Simulation summary

According to B2GP-PLYP-D3(BJ)//ωB97X-D3(BJ), dissociative electron attachment to gas-phase HfCl₂(NH₂)₂ yielding HfCl(NH₂)₂⁻ + Cl (remark: not checked against measurements) has a thermochemical threshold energy at 0 K of 4.78 eV.
At the r2SCAN+rVV10 level, MeOH adsorbed on bare Al(111) (coverage 0.91 per nm², intact) shows a deformation energy of the surface of 0.07 eV, a deformation energy of the adsorbate of 0.03 eV, an interaction energy of the deformed adsorbate and surface of -0.67 eV, a nonlocal dispersion term of the adsorption energy of -0.16 eV, a zero-point energy change on adsorption of 0.04 eV and a highest harmonic wavenumber of the adsorbate of 3620 cm-1.
According to r2SCAN+rVV10, ZrO₂ in the tetragonal P42/nmc structure with Ga replacing 3.12% of the cations and F replacing 1.56% of the anions (stress-free, one quasi-random Zr31GaO63F cell) has a density of 6.064 g/cm³ and an effective polar phonon frequency of 206 cm-1.
At the HISS level, a Ba dopant on a Hf site (Ba_Hf) in monoclinic HfO₂ (net spin 1 μB at charge -1 and 0 μB at charge -2) (remark: one charge is never the lowest (negative U)) shows a mass-weighted displacement ΔQ between the charge states (-1/-2) of 4.81 amu^½ Å and a largest displacement of an atom between the charge states (-1/-2) of 0.31 Å.
At the r²SCAN level, Ge (Fd-3m) with Pb on 1.56% of the Ge sites (6.8×10²⁰ cm⁻³) (periodic array of neutral dopants, at the undoped r2SCAN lattice) (remark: not checked against measurements) shows a calculated change in the band gap from the dopants' lattice strain alone of -0.035 eV.
At the r²SCAN level, scandium-doped HfO₂ in the polar Pca2_1 phase, Sc on 12.5% of cation sites with compensating V_O on 3.12% of O sites ((001) film at +2% biaxial strain, one quasi-random Hf28Sc4O62 cell) (remark: not checked against measurements) shows a mean static permittivity (at fixed strain) of 25.7, a static permittivity normal to the film (at fixed strain) of 29.5, a mean optical permittivity of 4.62, a static permittivity along the long axis a (at fixed strain) of 21.5, a static permittivity along b (at fixed strain) of 26.0 and a static permittivity along the polar axis c (at fixed strain) of 29.5.
At the r2SCAN+rVV10 level, the reaction W(CO)5* → W(CO)4* + CO* (further dissociation; following W(CO)6 → W(CO)5* + CO*; the grafted W is bonded to four Mo of the surface) on Mo(110) clean surface (1.12 nm² cell) (remark: the initial surface has a lower form) shows a zero-point correction to the reaction energy of -0.03 eV.
At the r2SCAN-D4//ωB97X-D3(BJ) level, gaseous ZrHCl2 (name: dichlorohydridozirconium) (remark: not checked against measurements; a ground state's spin is unsure) shows an adiabatic electron affinity of 1.33 eV and an anion vertical detachment energy of 1.51 eV.
According to scalar-relativistic PBE0, a free pair of neutral sulfur and tellurium atoms (lowest electronic state found, relative to the separate atoms) (remark: not checked against measurements; the basis may hold a barely bound electron too tightly) has an interaction energy (0.4 Å apart) of 2795.4 eV.
At the rev-vdW-DF2 level, the reaction Al(C2H5)2(Cp)* → Al(C2H5)2* + (Cp)* on Al/Co-terminated CoAl(110) (remark: this method puts whole depositions too far uphill) shows a reaction energy (each species adsorbed separately) of 0.27 eV.
At the r2SCAN (VASP) level, N solute atom at an Si lattice site, coherent TB on (111), in Si [Fd3̄m] (charge +1, relative to its site in the bulk) (remark: not checked against measurements) shows a site energy (1.2 Å from the fault's middle, in hexagonal stacking) of 0.018 eV, a site energy (2.0 Å from the fault's middle, in cubic stacking) of 0.000 eV, a site energy (4.3 Å from the fault's middle, in cubic stacking) of 0.027 eV, a site energy (5.1 Å from the fault's middle, in cubic stacking) of -0.001 eV and a site energy (7.5 Å from the fault's middle, in cubic stacking) of 0.005 eV.
According to transition-state theory on HSE06-D3(BJ)//r2SCAN+rVV10, tris(acetylacetonato)iridium adsorbed on a full inhibitor layer of (dimethylamino)trimethylsilane (bound by SiMe3(NMe2) + H* → SiC3H9* + C2H7N; 2.8 per nm²), less one molecule per cell, on a-SiO₂ slab with 4.1 surface OH per nm² (1.45 nm² cell, gas at 10 Pa) (remark: not checked against measurements; one patch of a glass that a learned potential made; the slab has a lower form; with estimated vibrations) has a log10 of the equilibrium fractional coverage by the intact molecule, ignoring reactions (250 °C) of -7.3.
At the vdW-DF2 level, the SiH₂Cl₂ adsorption complex on fully NH-terminated TiN(111), the NH sitting in the following N layer positions (coverage 1.08 per nm², intact) (remark: not checked against measurements; an idealized termination) shows an adsorption energy (negative if bound) of -0.34 eV.
According to DFT-LDA, wurtzite AlN with Hf on 6.25% of the cation sites and compensating vacancies on 2.08% of the cation sites ((0001) film at +3% biaxial strain, one quasi-random Al44Hf3N48 cell, single domain) (remark: not checked against measurements) has a piezoelectric constant e33 of 2.86 C/m², a piezoelectric constant e31 of -0.51 C/m², a piezoelectric constant e15 of -0.16 C/m² and a piezoelectric constant e31,f of a clamped film of -2.07 C/m².
At the harmonic transition-state theory on r2SCAN+rVV10//rev-vdW-DF2 level, the surface reaction Al(CH₃)₃I_ads → Al(CH₃)₃_ads + I_ads on Al₃Sc(111), Al/Sc termination (remark: the same calculation in rev-vdW-DF2 missed its lab check on barriers; an adsorbate has partly split) shows a log10 of the forward rate constant in s⁻¹ (200 °C) of 11.1, a log10 of the forward rate constant in s⁻¹ (300 °C) of 11.2 and a log10 of the forward rate constant in s⁻¹ (400 °C) of 11.3.
According to r2SCAN with half a core hole, an O atom (neighbours Ga at 1.84 Å (which has 4 O), Zn at 2.02 Å (4 O), In at 2.09 Å (6 O)) in reduced-density amorphous InGaZnO₄ (ρ = 4.75 g cm⁻³) (defect-free, quenched sample 3, 1 eV broadening, energy scale calibrated to ZnO's measured peak) (remark: such values missed their lab check; a learned potential made the glass) has an onset of the O K-edge absorption (where the cross-section reaches 0.25 Mb) of 531.62 eV, a centroid of the O K-edge absorption (over 528 to 548 eV) of 538.98 eV, a peak energy of the O K-edge absorption (1st of 3 peaks) of 536.9 eV, a peak energy of the O K-edge absorption (2nd of 3 peaks) of 544.5 eV and a peak energy of the O K-edge absorption (3rd of 3 peaks) of 547.0 eV.
According to DFT-LDA, AlN (wurtzite), Sr content 4.17% and Ge content 4.17% of cation sites (stress-free, one quasi-random Al44Sr2Ge2N48 cell) (remark: the same calculation in HSE06 missed its lab check) has a calculated band gap (counting any defect levels) of 3.2 eV.
At the r2SCAN+rVV10 level, the reaction [C6H6N]* + Mo(C6H6)2 → [C6H6N]Mo(C6H6)* + C6H6 at a full inhibitor layer of aniline (bound by aniline + OH* → C6H6N* + H2O; 4.5 per nm²) on amorphous Al2O3 with 7.2 OH per nm² (1.11 nm² cell) (remark: not checked against measurements; a higher saddle may lie on the way; from a constrained structure, not a true saddle; one patch of a glass that a learned potential made; the slab has a lower form) shows an activation barrier (from the adsorbed state) of 5.45 eV.
According to r2SCAN with half a core hole, an O atom (neighbours In at 2.10 Å (which has 5 O), In at 2.15 Å (6 O), In at 2.26 Å (6 O)) in amorphous In₂O₃ (a-In₂O₃) (defect-free, quenched sample 2, 1 eV broadening, energy scale calibrated to ZnO's measured peak) (remark: such values missed their lab check; a learned potential made the glass) has an onset of the O K-edge absorption (where the cross-section reaches 0.25 Mb) of 530.62 eV, a centroid of the O K-edge absorption (over 528 to 548 eV) of 537.87 eV, a peak energy of the O K-edge absorption (1st of 3 peaks) of 533.2 eV, a peak energy of the O K-edge absorption (2nd of 3 peaks) of 537.6 eV and a peak energy of the O K-edge absorption (3rd of 3 peaks) of 543.3 eV.
At the r²SCAN level, a Ga atom (bonded to 4 O; 3.77 Å from the defect) (the lower in shift of 2 such) at an O vacancy holding one H (charge -1; as H on metal; the missing O was bonded to 1 In and 2 Ga; nearest metals Ga at 1.4 Å, In at 1.9 Å, Ga at 2.1 Å, In at 3.4 Å and Ga at 3.5 Å) in a-InGaZnO (In:Ga:Zn = 1:4:1) (remark: not checked against measurements; a learned potential made the glass; metals trap two of the electrons, and in HSE06 such forms are almost never as stable as charge +1; without the cell's charged background, about 0.2 eV higher per unit of positive charge; with the core hole its sign may differ) shows an initial-state Ga 1s binding-energy shift (relative to its element's mean in the defect-free film) of 0.22 eV and an initial-state Ga 1s binding-energy shift (relative to the same atom without the defect) of -0.02 eV.
According to CCSD(T)//PBE0-D3(BJ), the gas-phase reaction SiH3N(C(CH3)(NCH(CH3)2))(CH(CH3)2) → CH3CH(CH3)NC(CH3)NC(CH3)CH3 + SiH4 (remark: the same calculation in ωB97M-V missed its lab check on main-group barriers) has an activation enthalpy at 298 K (one step) of 233.9 kJ/mol.
At the r2SCAN+rVV10 level, a Cl atom (bonded to 3 Ir of the surface) of the adsorbed product of the step TaCl5 → TaCl4* + Cl* on bare Ir(111) (coverage 0.98 per nm²) (remark: the product may have lower forms) shows a shortest bond length Cl-Ir (to the surface) of 2.48 Å, a longest bond length Cl-Ir (to the surface) of 2.51 Å and a height above the adsorbate-free surface's top heavy atom of 1.9 Å.
According to r²SCAN, the asymmetric 51.7° grain boundary (6 -8 5)/(2 0 -1) (Σ25) in CsCl-type RuAl (remark: not checked against measurements) has a grain boundary energy of 1.69 J/m².
According to HSE06-D3(BJ)//r2SCAN+rVV10, the reaction [C4H9S]* + MoCl5 → Cl* + [C4H9S]MoCl4 at a full inhibitor layer of butanethiol (bound by BuSH + OH* → C4H9S* + H2O; 4.1 per nm²), less one molecule per cell, on a-WO₃ surface (4.1 OH nm⁻²) representing the native oxide of tungsten (1.46 nm² cell) (remark: not checked against measurements; one patch of a glass that a learned potential made) has a reaction energy (from the separated reactants to the separated products) of -0.26 eV.
At the ωB97X-D3(BJ) level, gaseous Al(iPr)2 (name: diisopropylaluminium) shows a Al-C distance (center to ligand) of 1.996 Å and a C-Al-C angle of 115 degrees.
According to r²SCAN, an In atom (bonded to 5 O; 3.51 Å from the defect) at interstitial H (charge +1; as a hydroxyl; nearest metals Ga at 2.4 Å, Zn at 2.8 Å, In at 2.8 Å, In at 3.4 Å and In at 3.5 Å) in amorphous In-Ga-Zn oxide (In:Ga:Zn = 2:3:1) (remark: such values missed their lab check, which had only other elements; a learned potential made the glass) has a quadrupole coupling C_Q of ¹¹⁵In of -154 MHz and a field-gradient asymmetry η of 0.11.
According to RPBE on r2SCAN+rVV10 geometries, one Bi atom on free-standing monolayer 1T-SnS2 with one S vacancy in the upper face (remark: the same calculation in r2SCAN+rVV10 missed its lab check) has a binding energy (at its deepest site, against the free atom, positive if bound) of 1.37 eV and an energy relative to an adatom on the pristine sheet (at its deepest site) of -0.93 eV.
At the PBE0-D3(BJ)//ωB97X-D3(BJ) level, gaseous MoBr(CO)4 (name: bromotetracarbonylmolybdenum) (remark: not checked against measurements) shows a vertical ionization energy of 8.41 eV, a vertical electron affinity of 3.15 eV, an adiabatic electron affinity of 3.54 eV and an anion vertical detachment energy of 3.83 eV.
According to HSE, Sb on N's site in beta-Si3N4 [P63/m] (on the N site with 3 Si neighbours at a mean 1.74 Å, net spin 0 μB at charge 0 and 1 μB at charge -1) (remark: it has rearranged away from the named sites; one charge is never the lowest (negative U); such values missed their lab check) has a relaxation energy (charge 0, from the geometry of charge -1) of 1.68 eV, a Huang Rhys factor (charge 0, from the geometry of charge -1) of 34, an effective phonon energy (charge 0, along the 0/-1 configuration coordinate) of 45 meV, a relaxation energy (charge -1, from the geometry of charge 0) of 1.06 eV, a Huang Rhys factor (charge -1, from the geometry of charge 0) of 20 and an effective phonon energy (charge -1, along the 0/-1 configuration coordinate) of 47 meV.
According to r2SCAN ΔSCF on r2SCAN+rVV10 geometries, a surface Zr atom (bonded to 6 O, and to N of the adsorbate; 1.5 Å below the adsorbate-free surface's top heavy atom; one of 2 alike) beside the adsorbed product of the step O-Zr(NMe2)3* + O3 → O-Zr(NMe2)2(NMeCH2-OOOH)* (earlier: Zr(NMe2)4 binds at O-H and loses NMe2 as HNMe2) on hydroxylated m-ZrO₂(1̄11) slab with 4.5 bridge-bonded OH per nm² of surface (coverage 0.75 per nm²) (remark: its lab check passed, but had no case like this; its calibration, in a metal, may not carry over; the product may have lower forms; less sure for a transition metal in a compound) has a core-level Zr 3d5/2 binding energy (from the vacuum level of the adsorbate-free surface, calibrated to one measured line) of 186.04 eV.
According to transition-state theory with Eckart tunneling on CCSD(T)//ωB97X-D3(BJ), the insertion Ta(CH₃)₃Cl₂(g) + SiH₂(g) → Ta(SiH₂CH₃)(CH₃)₂Cl₂(g) (remark: the same calculation in ωB97M-V missed its lab check on rates; a lower saddle may exist; may be far slower at low pressure; its basis overbinds saddles with such heavy atoms, so the barrier is probably too low) has a log10 of the rate constant in cm³ molecule⁻¹ s⁻¹ (100 °C, high-pressure limit) of -16.4, a log10 of the rate constant in cm³ molecule⁻¹ s⁻¹ (200 °C, high-pressure limit) of -15.7, a log10 of the rate constant in cm³ molecule⁻¹ s⁻¹ (300 °C, high-pressure limit) of -15.2 and a log10 of the rate constant in cm³ molecule⁻¹ s⁻¹ (400 °C, high-pressure limit) of -14.8.
At the B2GP-PLYP-D3(BJ)//ωB97X-D3(BJ) level, the gas-phase dissociative ionization e⁻ + AlF3(OMe2) → AlF3 + Me2O⁺ + 2 e⁻ (remark: not checked against measurements) shows a thermochemical threshold energy at 0 K of 11.36 eV.